formula  system  method  remark  Bader charge of Si (with the core hole, counting its charge) [e]  adsorbate's gain of Bader electrons with the core hole (which overstates the charge transfer)
clean 4H-SiC (11-20)  Si atom (bonded to 3 C and Cl) of intact adsorbed SiMe3Cl, coverage 0.93 × 10¹⁴ cm⁻²  r2SCAN on r2SCAN+rVV10 geometries  at best metastable, as a reacted form is lower; less sure, as electrons probably drifted into a level that the hole pulls down  1.78  0.20